{"compound": "MoOBr4 adsorbed on Si-terminated t-MoSi2(112)", "method": "rev-vdW-DF2", "remark": "this method missed its lab check; the surface itself rearranges; some starts fell apart, so it may be short-lived", "adsorption energy (negative if bound) [eV]": -3.45, "formation energy (against Mo(s), HBr(g), H2O(g) and H2(g)) [eV]": -4.49}
{"compound": "surface reaction HCO(ads) → CH(ads) + O(ads) on Co/Si-terminated CoSi(100) with 13.7 Si adatoms per nm²", "system": "surface cell area 1.17 nm²", "method": "RPBE//rev-vdW-DF2", "remark": "the barrier may be far too high, as the path may not begin at the reactant's lowest pose; the clean surface's value is doubtful", "energy of the transition state less that on the clean surface, both relative to the gas [eV]": 0.05}
{"compound": "low-density a-InGaZnO4 model with ρ = 5.53 g·cm⁻³", "system": "In atom (bonded to 6 O; 3.96 Å from the defect) at an O vacancy (charge 0; the missing O was bonded to 2 In and 1 Ga; nearest metals Ga at 1.8 Å, In at 1.8 Å, In at 2.7 Å, Ga at 2.9 Å and Zn at 3.3 Å)", "method": "HSE06 on r²SCAN geometries", "remark": "such values missed their lab check, which had only other elements; a learned potential made the glass", "quadrupole coupling C_Q of ¹¹⁵In [MHz]": 158}
{"compound": "reaction Ir(EtCp)(cod)* → Ir(cod)* + (EtCp)* on Ir(211)", "system": "cod: 1,5-cyclooctadiene", "method": "optB88-vdW//rev-vdW-DF2", "remark": "this method puts whole depositions too far uphill", "reaction energy (each species adsorbed separately) [eV]": -1.76}
{"compound": "amorphous In-Ga-Zn oxide (In:Ga:Zn = 4:2:3)", "system": "Zn atom (bonded to 4 O at 1.95 to 2.01 Å), defect-free, quenched sample 4", "method": "LAK on r²SCAN geometries", "remark": "such values missed their lab check; a learned potential made the glass; the sign means little, as η is near 1", "quadrupole coupling C_Q of ⁶⁷Zn [MHz]": -14.4}
{"compound": "HfO2(001) (monoclinic, clean surface)", "system": "ordered monolayer of the phosphonic acid C12H11O3P (R-PO(OH)2 → RPO3H* + H*, R = biphenyl-4-yl, H* on a surface anion), coverage 3.79 molecules nm⁻², 2 per surface cell", "method": "rev-vdW-DF2", "remark": "this kind of calculation missed its lab check; such tilts were far too large; includes a rearrangement of the surface", "mean tilt of the tails from the surface normal [degrees]": 34.5}
{"compound": "amorphous phase of In-Ga-Zn-O with 2:2:1 cation stoichiometry", "system": "O atom (bonded to 2 In, 1 Ga and 1 Zn; 3.14 Å from the defect) at interstitial H (charge +1; as a hydroxyl; nearest metals Zn at 2.3 Å, Zn at 2.5 Å, In at 2.7 Å, Ga at 2.9 Å and Ga at 3.0 Å)", "method": "r2SCAN", "remark": "such values missed their lab check; a learned potential made the glass; includes a lasting rearrangement of the glass", "quadrupole coupling C_Q of ¹⁷O [MHz]": 2.49, "field-gradient asymmetry η": 0.84}
{"compound": "electron-impact ion-pair formation from gas-phase MoCl3I giving MoCl2I⁺ and Cl⁻", "method": "r²SCAN-D4//ωB97X-D3(BJ)", "remark": "not checked against measurements", "thermochemical threshold energy at 0 K [eV]": 8.61}
{"compound": "monoclinic gallium oxide", "system": "Fe on the Ga site, Ga site type: 6 × O at mean 2.00 Å, spin polarization 5 μB at q = 0 and 4 μB at q = -1", "method": "r2SCAN", "remark": "one charge would lose its carrier to a band; this level is far from its measurements; this method missed its lab check", "transition level above valence band (0/-1) [eV]": 3.16, "transition level below conduction band (0/-1) [eV]": -0.14, "experimental value": "Ga2O3 (β, C2/m): defect level below the conduction band = 0.8 eV (for Fe, deep acceptor, mainly on octahedral Ga(II) site)"}
{"compound": "cubic Cu (copper)", "space_group": "Fm-3m", "system": "Ti_Cu + B_i defect complex, cell with 108 lattice sites, defect–defect distance 2.14 Å, 4 bridging host atoms, B 5-fold coordinated to Cu", "method": "PBEsol on rescaled r²SCAN geometries", "remark": "not checked against measurements; the lone B has another site of nearly the same energy", "binding energy (positive if they attract) [eV]": 0.089}
{"compound": "non-resonant production of the Mn⁺/S⁻ ion pair by electron impact on gaseous MnS", "method": "PBE0-D3(BJ)//ωB97X-D3(BJ)", "remark": "not checked against measurements", "thermochemical threshold energy at 0 K [eV]": 8.28}
{"compound": "Al at the coincidence interface of Rh(111) with Si-terminated 3C-SiC(111)", "system": "substituting on the most open Rh site, one solute atom per 0.75 nm², matched at 4:3 surface cells, rotated by 30°, SiC strained by 0.7% and 0.7%", "method": "r2SCAN", "remark": "not checked against measurements; an idealized interface, with no sites tried inside the SiC", "segregation energy from a substitutional site in bulk Rh (negative if bound) [eV]": 0.51}
{"compound": "bare RuAl(110)", "system": "surface Ru atom (bonded to 6 Al and 4 Ru, and to 2 Cl of the adsorbate; 0.2 Å above the adsorbate-free surface's top heavy atom) beside reacted SOCl2 (split into OS (on Al and Ru) and 2 × Cl (on Al and Ru)), coverage 1.00 per nm²", "method": "RPBE ΔSCF on r²SCAN+rVV10 geometries", "remark": "its lab check passed, but had no case like this; other products may be lower", "core-level Ru 3d5/2 binding-energy shift (relative to the substrate's own line) [eV]": 0.15}
{"compound": "C", "space_group": "Fd-3m", "system": "La on C's site", "method": "r²SCAN with HSE06 band edges", "remark": "not converged with the cell's size; this method missed its lab check on levels", "zero phonon line (hole capture at charge -1) [eV]": 2.91, "relaxation energy (hole capture at charge -1) [eV]": 0.40, "mean phonon energy (hole capture at charge -1) [meV]": 62, "lower bound on the Huang Rhys factor (hole capture at charge -1)": 6.5, "classical barrier to nonradiative capture (hole capture at charge -1) [eV]": 3.89, "emission width at 300 K (hole capture at charge -1) [eV]": 0.41}
{"compound": "amorphous indium zinc oxide with an atomic In:Zn ratio of 2:1", "system": "In atom (bonded to 5 O; 2.84 Å from the defect) at an O vacancy (charge 0; the missing O was bonded to 3 In; nearest metals In at 1.7 Å, In at 1.8 Å, In at 2.8 Å, In at 3.3 Å and In at 3.7 Å)", "method": "r2SCAN", "remark": "such values missed their lab check, which had only other elements; a learned potential made the glass", "quadrupole coupling C_Q of ¹¹⁵In [MHz]": 330, "field-gradient asymmetry η": 0.48}
{"compound": "ClF3(ads) on a-SiO2, OH site density 4.1 /nm²", "system": "adsorbed without dissociation, 0.69/nm²", "method": "r²SCAN+rVV10", "remark": "one small patch, and a learned potential made the glass; the surface is metastable, as it has a lower form", "net Bader charge on the adsorbate [e]": -0.09, "vacuum level shift on adsorption [eV]": 0.10}